We ran LAK on r2SCAN geometries on an O atom (bonded to 1 Ga and 2 Zn; to 1 In, 1 Ga and 1 Zn without the defect; 2.84 Å from the defect) at interstitial H (charge +1; as a hydroxyl; nearest metals Ga at 2.3 Å, Zn at 2.7 Å, In at 2.7 Å, Ga at 2.9 Å and In at 2.9 Å) in amorphous In-Ga-Zn-O (In:Ga:Zn = 1:3:2) (remark: such values missed their lab check; a learned potential made the glass) and found that its ¹⁷O NMR quadrupolar coupling parameter C_Q is 4.18 MHz.
When an In atom (bonded to 4 O; to 5 O without the defect; 3.75 Å from the defect) at interstitial H (charge -1; as a hydroxyl; nearest metals Ga at 2.4 Å, Zn at 2.5 Å, Ga at 3.1 Å, Ga at 3.6 Å and Zn at 3.6 Å) in InGaZnO4 (amorphous, low density, 5.24 g/cm³) is calculated with r2SCAN (remark: such values missed their lab check, which had only other elements; a learned potential made the glass; it may ionize in a larger cell; metals trap two of the electrons, and in HSE06 such forms are almost never as stable as charge +1; includes a lasting rearrangement of the glass), the ¹¹⁵In quadrupolar coupling constant C_Q is -266 MHz and the η_Q is 0.58.
When S at the coincidence interface of Rh(111) with TiN(001) (one solute atom per 1.00 nm², matched at 16:11 surface cells, rotated by 4.3°, TiN strained by 2.4% and -0.8%) is calculated with r2SCAN (remark: this method missed its lab check; an idealized interface, with no sites tried inside the TiN; the host has moments that may be an artifact), the Rice-Wang change in work of separation per solute atom, solute on the TiN fracture surface (negative if embrittling) is -0.71 eV and the ΔW_sep/A, solute on the TiN fracture surface is -0.11 J/m^2.
We ran HSE06 on the Ir_{Al} defect in alpha-Al2O3 (spin-polarized, total moment 1 μB at charge state -1 and 2 μB at charge state -2) (remark: one charge is never the lowest (negative U); the spin is unsure) and found that its ΔQ (-1/-2) is 2.95 amu^½ Å and its maximum displacement of any atom between the q = -1 and q = -2 geometries is 0.17 Å.
We ran r2SCAN+rVV10 on antipolar orthorhombic (Pbca) Hf0.5Zr0.5O2 with Gd on 6.25% of the cation sites and compensating vacancies on 1.56% of the O sites (clamped to the polar phase's (001) plane at -3% biaxial strain, in its own lowest orientation, one quasi-random Hf15Zr15Gd2O63 cell) (remark: not checked against measurements) and found that its ΔE vs. polar Pca21 film is -85.1 meV per formula unit.
We ran r2SCAN on Ni_{i} diffusion in AlN (path: the lowest for long-range travel within one plane, charge +2) (remark: the supercell may bias an open shell's anisotropy; not checked against measurements) and found that its lowest eigenvalue of the saddle-point elastic dipole tensor relative to the orientation-averaged ground state (positive for lattice expansion) is 0.6 eV, its middle eigenvalue of ΔP = P_saddle − ⟨P_ground state⟩, with ⟨ ⟩ the average over orientations (positive for lattice expansion) is 1.1 eV and its largest principal value of the saddle-point elastic dipole tensor relative to the orientationally averaged ground-state dipole tensor (positive for lattice expansion) is 17.5 eV.
We ran transition-state theory on optB88-vdW//r2SCAN+rVV10 on the reaction [C4H9S]* + Ru(C6H6)(chd) → [C4H9S]Ru(C6H6)* + chd (Ru(C6H6)(chd) = (benzene)(1,3-cyclohexadiene)ruthenium) at a full inhibitor layer of butanethiol (bound by BuSH → C4H9S* + ½ H2; 5.7 per nm²) on clean Ru(0001) (lateral cell area 1.57 nm², under 10 Pa of gas) (remark: not checked against measurements; from a constrained structure, not a true saddle; with estimated vibrations) and found that its Arrhenius parameter E_a for the rate constant from the adsorbed state at 250 °C is 6.88 eV, its lg(k/s⁻¹) for the reaction starting from the adsorbed state, 250 °C is -53.4 and its base-10 logarithm of the reactive sticking coefficient, 250 °C is -65.7.
We ran PBEsol + transition-state theory with r2SCAN vibrations on Hf on Si's site paired with one Si vacancy in HfSi2 (Cmcm) (remark: the same calculation in r2SCAN missed its lab check on diffusion in compounds) and found that its log₁₀ of the defect's own diffusivity parallel to a (cm²/s, not multiplied by defect concentration) at 300 °C is -16.5.